Computed values

| Compound | Space group | Case | Functional | Ionization potential [eV] | experiment |
|---|---|---|---|---|---|
| rutile stannic oxide (1 0 0) | - | top layer O, then Sn, from the bulk band edges | r²SCAN | 8.39 | SnO2 (P42/mnm): ionisation energy 7.9 eV |
| CrS2 | R3m | (0001) surface, ending in S over Cr, from the bulk band edges | r²SCAN+rVV10 | 6.34 | - |